First-principles data

[v2-sregTM] Sc3N2 in P-3m1, (0001)-plane biaxial strain: +1.5%, cell clamped out of plane: density of states within about 0.2 eV of the Fermi level = 0.328 states/eV per atom
[rVV10] Y2S2BrI in Pmm2: formation energy = -2.2 eV per atom
[DFT (LDA)] In2AlMg in I-4m2, (001) biaxial strain, ε = +1.5%: volume = 21 Å³ per atom
[LAK] GaAlLa2O6 in R-3 (remark: doubtful: it includes the strain energy of another functional's geometry): formation energy = -3.4 eV per atom
[DFT-PBEsol] Ga3ScO6 in P-6m2: elastic Debye temperature = 476.1 K
[rVV10] SiSeSF5 in Cm: density of states within about 0.4 eV of the Fermi level = 0.156 states/eV per atom, shear modulus (Hill average) = 17.42 GPa, Young's modulus (Hill average) = 45.10 GPa, highest zone-centre vibration of the computed cell = 777.1 cm⁻¹, Poisson's ratio (Hill average) = 0.294
[DFT (r2SCAN)] CuNb2CS2 in P3m1, (11-20) biaxial strain, ε = -1.5%: lowest optical phonon at the zone centre (negative if imaginary) = 96.91 cm⁻¹
[DFT (LDA)] GeSi3 in P2/m: volume = 20 Å³ per atom
[MACE-MPA-0 (machine-learned potential)] HfRbCsCl6 in F-43m: volume = 33 Å³ per atom
[HSE06+D3(BJ)] 1T-titanium disulfide in P-3m1, shear strain of +1.2% between the [1-100] and [11-20] directions (remark: without LO-TO splitting): highest zone-center phonon = 415 cm⁻¹
[AM05] B19 PtMo (remark: without LO-TO splitting): highest zone-center phonon = 229 cm⁻¹
[SCAN] FeB-type TiSi in Pnma, +1.6% biaxial strain in the (100) plane: volume = 15 Å³ per atom
[r2SCAN+SOC] FeBe3 in P4/mmm, +0.8% uniaxial strain along [110] (remark: not the ground state): magnetic moment = 0.0 μB per atom
[AM05] AlCo2La2 in Immm (remark: doubtful: it includes the strain energy of another functional's geometry): formation energy = -0.2 eV per atom
[PBEsol+U] manganese metasilicate in R-3, (0001) biaxial strain, ε = -0.8%: magnetic moment = 0.0 μB per atom
[hybrid DFT (HSE06)] BiCaBaF in P4/nmm: calculated band gap = 1.5 eV